Q: What does DFT-r2SCAN give for tetragonal Rb2Rh4P3 (rubidium rhodium phosphide) in I4/mmm?
A: The formation energy is -0.73 eV/atom.

Task: estimate the DFT-HSE06 result for orthorhombic intermetallic BaSrPb in Pnma.
Answer: formation energy -0.69 eV/atom

Q: What does r2SCAN+rVV10 give for monoclinic I2 La2 O8 in Pc?
A: The formation energy is -1.88 eV/atom.

Task: estimate the r2SCAN+rVV10 result for tetragonal LiCoAs (lithium cobalt arsenide) in P4/nmm.
Answer: formation energy -0.46 eV/atom